Calculated properties

Within r²SCAN+rVV10, the etch step (*Si)2(*SiCl)SiCl + Br(g) → Si-Br-Si, with the radical bridging the two atoms whose bond has parted (Br• breaking the Si-Si dimer bond) on silicon (100)-(2×1) with a single chlorine on each dimer atom (1.18 nm² cell) (remark: other bonds change too; the saddle covers only part of the step) is found to have a Si-Br distance at the transition state (a bond that the reaction forms) of 3.44 Å, a Si-Si distance at the transition state (a bond that the reaction breaks) of 2.44 Å and a lower bound on the transition state's imaginary frequency of 81 cm-1.